NiV₂S₄ (#12), Va_V (q = 0) center, at the V-rich extreme | r2SCAN meta-GGA (remark: ends as Ni on V's site, 4.4 Å from a vacancy of Ni) | change of net moment: -1 μB